Simulation summary

Task: estimate the PBEsol result for ZnAl$_3$ (space group P$\bar{6}$m2).
Answer: θ$_D$ from elastic constants 308.0 K

Q: What does PBEsol give for In$_4$S$_4$TeSe (space group Imm2)?
A: The θ$_D$ from elastic constants is 166.4 K.

Q: What does PBEsol give for BaYPt$_2$ (space group P4/mmm)?
A: The θ$_D$ from elastic constants is 187.5 K.

Q: What does PBEsol give for Ti$_3$TaAl$_4$ (space group C2/m)?
A: The θ$_D$ from elastic constants is 486.1 K.

Task: estimate the PBEsol result for NaZn$_2$GaO$_4$ (space group I$\bar{4}$2m).
Answer: θ$_D$ from elastic constants 388.2 K

Task: estimate the PBEsol result for Ba$_4$CaSe$_5$ (space group I4/mmm).
Answer: θ$_D$ from elastic constants 226.1 K

Task: estimate the LDA result for Cu$_2$TlGaSe$_4$ (space group I$\bar{4}$).
Answer: θ$_D$ from elastic constants 232.8 K

Q: What does PBEsol give for CsScSeTe (space group R3m)?
A: The θ$_D$ from elastic constants is 216.9 K.

Q: What does PBEsol give for ZnTiN2 (space group I-42d)?
A: The θ$_D$ from elastic constants is 502.6 K.

Task: estimate the PBEsol result for K$_4$NiP$_2$S$_8$ (space group P$\bar{1}$).
Answer: θ$_D$ from elastic constants 196.6 K

Task: estimate the PBEsol result for CaZrP$_2$ (space group R$\bar{3}$m).
Answer: θ$_D$ from elastic constants 455.3 K

Task: estimate the PBEsol result for Ba$_4$Mg$_2$Sb$_3$As (space group Cm).
Answer: θ$_D$ from elastic constants 199.5 K and hole effective mass (harmonic mean over directions) 0.335 m0

Q: What does PBEsol give for Hg$_2$SiTe$_4$ (space group I$\bar{4}$2m)?
A: The θ$_D$ from elastic constants is 141.7 K.

Q: What does revPBE0 give for Sr$_2$SiO$_4$ (space group P2$_1$/m)?
A: The θ$_D$ from elastic constants is 316.4 K.

Task: estimate the PBEsol result for Sc$_2$Se$_3$ (space group Immm).
Answer: θ$_D$ from elastic constants 311.1 K

Task: estimate the PBEsol result for ZrGaZn$_2$ (space group I4/mmm).
Answer: θ$_D$ from elastic constants 306.8 K

Q: What does PBEsol give for RuPt5 (space group Cmmm)?
A: The θ$_D$ from elastic constants is 313.2 K.

Task: estimate the HSE06 result for CoIn$_2$ (space group P4/mmm).
Answer: θ$_D$ from elastic constants 302.7 K

Q: What does PBEsol give for ScPt2Ga (space group P4/mmm)?
A: The θ$_D$ from elastic constants is 262.2 K.

Q: What does PBEsol give for VCuAs (space group P4/nmm)?
A: The θ$_D$ from elastic constants is 353.1 K.

Q: What does r2SCAN give for HfZrCN (space group P4/mmm)?
A: The θ$_D$ from elastic constants is 633.3 K.

Q: What does PBEsol give for CsNaGe$_2$F$_6$ (space group Pm)?
A: The θ$_D$ from elastic constants is 135.2 K.

Task: estimate the PBEsol result for Cu$_2$ZnSiSe$_2$Te$_2$ (space group Fmm2).
Answer: θ$_D$ from elastic constants 258.0 K

Q: What does PBEsol give for Nb$_4$TiN$_5$ (space group Amm2)?
A: The θ$_D$ from elastic constants is 781.7 K.

Q: What does PBEsol give for Hf$_6$Nb$_2$MoIn$_3$ (space group Cmmm)?
A: The θ$_D$ from elastic constants is 268.4 K.

Task: estimate the HSE06 result for Hf$_2$WIn (space group P4/mmm).
Answer: θ$_D$ from elastic constants 272.6 K

Q: What does PBEsol give for Sr$_2$CN$_2$O (space group R$\bar{3}$m)?
A: The θ$_D$ from elastic constants is 299.1 K.

Q: What does r2SCAN give for TaPd (space group P4/mmm)?
A: The θ$_D$ from elastic constants is 304.3 K.

Q: What does PBEsol give for Ba$_3$Zn$_3$AsP$_2$H$_3$ (space group R3)?
A: The θ$_D$ from elastic constants is 332.9 K.

Q: What does PBEsol give for Sc$_4$S$_3$O$_5$ (space group Cm)?
A: The θ$_D$ from elastic constants is 365.6 K.

Task: estimate the PBEsol result for HfReSn$_2$S$_8$ (space group C2/m).
Answer: θ$_D$ from elastic constants 243.9 K

Q: What does SevenNet-0 (machine-learned potential) give for InB$_4$P$_5$ (space group Imm2)?
A: The θ$_D$ from elastic constants is 471.8 K.